Computed values

| Crystal | Space group | System | Theory | Remark | Result |
|---|---|---|---|---|---|
| monoclinic hafnium oxide | P2$_1$/c | N at an interstitial site, charge 0, spin 1/2, about C1 symmetry, nucleus: O with 1 N at 1.39 Å and 3 Hf at 2.17 to 2.30 Å, 1.39 Å from the atom with the most spin | PBEsol on HSE06 geometries | - | a$_{iso}$(¹⁷O) -9.31 MHz; ¹⁷O axial hyperfine parameter b with A∥ = a + 2b -35.4 MHz; ¹⁷O quadrupolar coupling constant C$_Q$ -8.94 MHz; spin density integrated over the atom's Voronoi cell 0.197 electrons |
| alpha-quartz silica | P3$_2$21 | B atom occupying a Si lattice site, charge +1, spin 1, about C2 symmetry, nucleus: O with 1 B at 1.47 Å and 1 Si at 1.69 Å, with the most spin, mean of 2 alike | DD-PBE0 on HSE06 geometries | a lower, rearranged state exists; HSE06, which gave the structure, may spread the hole too far | a$_{iso}$(¹⁷O) -30.2 MHz; ¹⁷O axial hyperfine parameter b with A∥ = a + 2b -54.4 MHz; ¹⁷O quadrupolar coupling constant C$_Q$ 11.0 MHz; spin density integrated over the atom's Voronoi cell 0.676 electrons |
| monoclinic zirconia | P2$_1$/c | N at an interstitial site, charge 0, spin 1/2, about C1 symmetry, nucleus: O with 3 Zr at 2.05 to 2.13 Å, 3.68 Å from the atom with the most spin | HSE06 | this charge is never the stable one | a$_{iso}$(¹⁷O) -2.60 MHz; ¹⁷O axial hyperfine parameter b with A∥ = a + 2b -1.60 MHz; ¹⁷O quadrupolar coupling constant C$_Q$ -0.97 MHz; quadrupolar asymmetry parameter η$_Q$ 0.39; spin density integrated over the atom's Voronoi cell 0.009 electrons; p-orbital spin population in the atom's PAW sphere 0.007 electrons |
| α-Al2O3 | R-3c | vacancy of O, charge +1, spin 1/2, about C2 symmetry, nucleus: O with 4 Al at 1.84 to 1.98 Å, 1.84 Å from the atom with the most spin, mean of 2 alike | HSE06 | - | a$_{iso}$(¹⁷O) -11.1 MHz; ¹⁷O axial hyperfine parameter b with A∥ = a + 2b -2.62 MHz; ¹⁷O quadrupolar coupling constant C$_Q$ 2.26 MHz; quadrupolar asymmetry parameter η$_Q$ 0.60; spin density integrated over the atom's Voronoi cell 0.018 electrons; integrated s spin density inside the atomic PAW sphere 0.001 electrons |
| IGZO (InGaZnO$_4$) | P2/m | Ag atom occupying a Ga lattice site, Ga and Zn ordered in rows, charge +1, spin 1/2, about Cs symmetry, nucleus: O with 1 Ga at 1.86 Å, 1 Ag at 2.00 Å and 1 Zn at 2.02 Å, 3.48 Å from the atom with the most spin, mean of 2 alike | PBEsol on HSE06 geometries | - | a$_{iso}$(¹⁷O) -2.06 MHz; ¹⁷O axial hyperfine parameter b with A∥ = a + 2b -9.22 MHz; spin density integrated over the atom's Voronoi cell 0.053 electrons |
| bixbyite indium oxide | Ia$\bar{3}$ | H at an interstitial site next to a native O interstitial, charge 0, spin 1/2, about C1 symmetry, nucleus: O with 4 In at 2.12 to 2.26 Å and 1 O at 2.42 Å, 2.42 Å from the atom with the most spin | DD-PBE0 on HSE06 geometries | this charge is never the stable one | a$_{iso}$(¹⁷O) -29.4 MHz; ¹⁷O axial hyperfine parameter b with A∥ = a + 2b -19.2 MHz; ¹⁷O quadrupolar coupling constant C$_Q$ -1.14 MHz; spin density integrated over the atom's Voronoi cell 0.109 electrons |
| wurtzite zinc oxide | - | N atom occupying an O lattice site next to an O vacancy, charge +2, spin 1/2, about Cs symmetry, nucleus: O with 4 Zn at 1.96 to 2.00 Å, 3.17 Å from the atom with the most spin, mean of 2 alike | PBEsol on HSE06 geometries | - | a$_{iso}$(¹⁷O) -7.89 MHz; ¹⁷O axial hyperfine parameter b with A∥ = a + 2b -9.50 MHz; ¹⁷O quadrupolar coupling constant C$_Q$ -0.88 MHz; spin density integrated over the atom's Voronoi cell 0.058 electrons |